CH₃NCH₂ adsorbed on Al-terminated Al₃Ta(110) precovered with 8.6 O per nm², 1.4 nm² cell by rev-vdW-DF2 (remark: the surface itself rearranges; the layer has a lower arrangement that the search missed; the search may have missed a lower arrangement of the layer) -> shortest C-Al distance (adsorbate C, surface Al) 2.02 Å, shortest N-Al distance (adsorbate N, surface Al) 1.96 Å, d_max(C-H) within the adsorbate 1.11 Å, d_max(C-N) within the adsorbate 1.50 Å
CH₃C(CH₂)CH₂ adsorbed on the Al-terminated NiAl(100) surface by rev-vdW-DF2 -> shortest C-Al distance (adsorbate C, surface Al) 2.02 Å, longest C–C bond in the adsorbed species 1.55 Å